{"compound": "cotunnite-type BaF2(001)", "system": "slab thickness = 8.0 Å", "method": "DFT (PBE)", "γ_surf [J/m2]": 0.35, "measured": "BaF2 (phase not stated): surface energy 0.28 J/m² (78 K)"}
{"compound": "CuBiOTe", "space_group": "P4/nmm", "system": "(100) surface, 8.0 Å film", "method": "DFT (r2SCAN)", "remark": "doubtful: it includes the strain energy of another functional's geometry", "γ_surf [J/m2]": 0.36}
{"compound": "AlGa5N6(10-10)", "space_group": "No. 157", "system": "slab thickness = 9.5 Å", "method": "DFT (PBEsol)", "γ_surf [J/m2]": 1.89}
{"compound": "FeNi(10-10)", "space_group": "No. 166", "system": "slab thickness = 5.7 Å", "method": "DFT (r2SCAN)", "remark": "doubtful: it includes the strain energy of another functional's geometry", "γ_surf [J/m2]": 2.37}